Computed values

| compound | space group | case | method | remark | energy of substitution [eV] |
|---|---|---|---|---|---|
| Cr3Si-type Nb3Rh | - | arsenic at the rhodium position, substituted fraction x = 1/8 | OFR2 | doubtful: it includes the strain energy of another functional's geometry | -0.34 |
| B12BaY | Fm-3m | potassium at the barium position, substituted fraction x = 1/4 | HSE06 | - | 1.69 |
| lithium sulfate | Cmcm | nitrogen at the oxygen position (2-fold site), substituted fraction x = 1/24 | r2SCAN+rVV10 | - | 4.98 |
| C15 TiCo2 | Fd-3m | Sb substituting for Ti, 1 in 16 | MACE-MPA-0 (machine-learned potential) | - | 1.25 |
| In3Ga4P3As4 | R3m | Ge substituting for In (next to 4 As), 1 in 9 | LDA | doubtful: it includes the strain energy of another functional's geometry | 0.61 |
| A15 PdV3 | - | ruthenium at the vanadium position, substituted fraction x = 1/24 | r2SCAN+rVV10 | - | -0.22 |
| SiTa3 | P1 | titanium at the tantalum position (4-fold site), substituted fraction x = 1/24 | r2SCAN+D3(BJ)-ATM | doubtful: it includes the strain energy of another functional's geometry | -0.30 |
| RbKAuP | Ama2 | As substituting for P, 1 in 8 | PBEsol | - | -0.03 |
| Al2C3W5 | R-3m | molybdenum at the tungsten position (site 3 of 3), substituted fraction x = 1/20 | rev-vdW-DF2 | doubtful: it includes the strain energy of another functional's geometry | -0.62 |
| Ga3LaNi | I4mm | yttrium at the lanthanum position, substituted fraction x = 1/5 | r2SCAN+SOC | doubtful: it includes the strain energy of another functional's geometry | 0.20 |
| Cu8Mg3Zr | P3m1 | zinc at the copper position (site 1 of 4), substituted fraction x = 1/24 | r2SCAN+rVV10 | doubtful: it includes the strain energy of another functional's geometry | -0.31 |
| Cu4GaPd7 | P-3m1 | platinum at the palladium position (next to 6 Cu and 8 Pd), substituted fraction x = 1/21 | PET-OMat-S (machine-learned potential) | - | 0.05 |
| Cu3TiZn4 | P4/mmm | gold at the copper position (site 2 of 3), substituted fraction x = 1/12 | BEEF-vdW | doubtful: it includes the strain energy of another functional's geometry | -0.26 |
| Ni3RuSi4Ti4 | Pm | bismuth at the silicon position (site 4 of 4), substituted fraction x = 1/8 | PBEsol | - | 2.53 |
| HfP2S6 | Fdd2 | arsenic at the phosphorus position, substituted fraction x = 1/8 | MS0 | doubtful: it includes the strain energy of another functional's geometry | 1.04 |
| AlB2P2As | C2 | Sb substituting for P (next to 2 Al and 2 B), 1 in 12 | HSE06 | - | 1.57 |
| MoSTe | Pnma | bromine at the sulfur position, substituted fraction x = 1/8 | optB88-vdW | doubtful: it includes the strain energy of another functional's geometry | 1.45 |
| CrNbO6Sr2 | C2/m | nitrogen at the oxygen position (5-fold site), substituted fraction x = 1/18 | N12 | not the ground state; doubtful: it includes the strain energy of another functional's geometry | 4.16 |
| Si3Y4Zr | P-31m | vanadium at the zirconium position, substituted fraction x = 1/4 | rVV10 | doubtful: it includes the strain energy of another functional's geometry | 1.00 |
| AlCu2Ti | Fm-3m | silver at the aluminum position, substituted fraction x = 1/8 | HSE06 | - | 1.13 |
| TiRhCu2 | I4/mmm | Zr substituting for Ti, 1 in 9 | PBEsol | - | -0.01 |
| HfSiW | Pnma | gallium at the silicon position, substituted fraction x = 1/8 | PBEsol | - | 0.83 |
| dinickel silicide | P-62m | indium at the silicon position (11-fold site), substituted fraction x = 1/9 | BEEF-vdW | doubtful: it includes the strain energy of another functional's geometry | 1.86 |
| As3Ga2In2Sb | Pmm2 | mercury at the gallium position (next to 4 As), substituted fraction x = 1/8 | LDA | - | 0.89 |
| calcium tellurate | Pbcn | sulfur at the oxygen position (next to 2 Te), substituted fraction x = 1/32 | r2SCAN | doubtful: the cell isn't fully relaxed | 3.12 |
| W | Pm-3n | Mg substituting for W (12-fold site), 1 in 32 | TPSS | doubtful: it includes the strain energy of another functional's geometry | 1.90 |
| Al10Nb3Ti3 | Cmmm | hafnium at the niobium position (next to 12 Al), substituted fraction x = 1/6 | HSE06 | - | 0.00 |
| Mo2O9Zn3 | P21/m | arsenic at the molybdenum position (site 2 of 2), substituted fraction x = 1/4 | r2SCAN | - | 4.75 |
| Ta4V9 | R-3m | chromium at the vanadium position (6-fold site), substituted fraction x = 1/36 | vdW-DF2 | - | -0.14 |
| Sr2Ag4BiSb3 | C222 | As substituting for Sb (4-fold site), 1 in 9 | r2SCAN+D3(BJ)-ATM | - | 0.09 |
| K2NiF4-type potassium tetrafluorozincate | - | chlorine at the fluorine position (6-fold site), substituted fraction x = 1/20 | PBEsol | - | 2.41 |
| IrN2 | P21/c | Hf substituting for Ir, 1 in 16 | vdW-DF | doubtful: it includes the strain energy of another functional's geometry | -2.92 |